We ran PET-OMat-S (machine-learned potential) on Ni5Fe (P-6m2, #187) and found that its VRH shear modulus G is 78.82 GPa, its Hill Young's modulus E_H is 205.4 GPa, its C11 is 297.0 GPa, its C12 is 135.0 GPa, its C13 is 91.52 GPa and its C33 is 331.6 GPa.
We ran MACE-MPA-0 (machine-learned potential) on ThRbCsGeS4 (P2/m, #10) and found that its VRH shear modulus G is 19.35 GPa, its Hill Young's modulus E_H is 49.38 GPa, its VRH Poisson's ratio is 0.276, its longitudinal sound velocity v_l (polycrystalline) is 3.726 km/s, its S-wave velocity of the polycrystalline material is 2.072 km/s and its θ_D^el is 221.1 K.
We ran DFT-PBEsol on MgCuInS3 (Cm) and found that its VRH shear modulus G is 22.44 GPa, its Hill Young's modulus E_H is 60.67 GPa, its ω_max(Γ) of the simulation cell is 360.2 cm^-1, its VRH Poisson's ratio is 0.352, its longitudinal sound velocity v_l (polycrystalline) is 5.036 km/s and its S-wave velocity of the polycrystalline material is 2.406 km/s.
We ran PET-OMat-S (machine-learned potential) on ZrTi2Pt3Si3 (P3m1) and found that its VRH shear modulus G is 68.76 GPa, its Hill Young's modulus E_H is 180.1 GPa, its C11 is 257.5 GPa, its C12 is 110.3 GPa, its C13 is 104.5 GPa and its C33 is 263.5 GPa.
We ran PET-OMAD-S (machine-learned potential) on AlReGe (P4/nmm, #129) and found that its VRH shear modulus G is 135.2 GPa, its Hill Young's modulus E_H is 327.7 GPa, its C11 is 334.9 GPa, its C12 is 124.2 GPa, its C13 is 106.8 GPa and its C33 is 363.9 GPa.
When ZnNiBaCl6 (P312, #149) is calculated with DFT-HSE06, the VRH shear modulus G is 13.62 GPa, the Hill Young's modulus E_H is 36.31 GPa, the C11 is 61.89 GPa, the C12 is 30.23 GPa, the C13 is 25.67 GPa and the C33 is 45.06 GPa.
We ran DFT-PBEsol on BaKAs (F-43m, #216) and found that its VRH shear modulus G is 11.42 GPa, its Hill Young's modulus E_H is 29.59 GPa, its C11 is 45.36 GPa, its C12 is 13.61 GPa and its C44 is 9.13 GPa.
We ran MACE-MPA-0 (machine-learned potential) on WYMgBaO6 (Cm, #8) and found that its VRH shear modulus G is 50.32 GPa, its Hill Young's modulus E_H is 132.5 GPa, its VRH Poisson's ratio is 0.317, its longitudinal sound velocity v_l (polycrystalline) is 5.460 km/s, its S-wave velocity of the polycrystalline material is 2.827 km/s and its θ_D^el is 391.0 K.
We ran DFT-PBEsol on CdMgS2 (I-42d, #122) and found that its VRH shear modulus G is 17.68 GPa, its Hill Young's modulus E_H is 48.25 GPa, its C11 is 71.84 GPa, its C12 is 52.88 GPa and its C13 is 53.06 GPa.
We ran DFT-PBEsol on TiHfZn2N4 (P2/m, #10) and found that its VRH shear modulus G is 64.05 GPa, its Hill Young's modulus E_H is 175.0 GPa, its ω_max(Γ) of the simulation cell is 673.5 cm^-1, its VRH Poisson's ratio is 0.366, its longitudinal sound velocity v_l (polycrystalline) is 6.045 km/s and its S-wave velocity of the polycrystalline material is 2.778 km/s.
When Hg4CdSe2Te3 (R3m, #160) is calculated with MACE-MPA-0 (machine-learned potential), the VRH shear modulus G is 13.48 GPa, the Hill Young's modulus E_H is 36.06 GPa, the C11 is 60.57 GPa, the C12 is 28.51 GPa, the C13 is 22.96 GPa and the C33 is 63.35 GPa.
We ran PET-OMAD-S (machine-learned potential) on InAl3AsSb3 (R3m) and found that its VRH shear modulus G is 24.92 GPa, its Hill Young's modulus E_H is 64.16 GPa, its C11 is 86.25 GPa, its C12 is 32.22 GPa, its C13 is 29.31 GPa and its C33 is 98.71 GPa.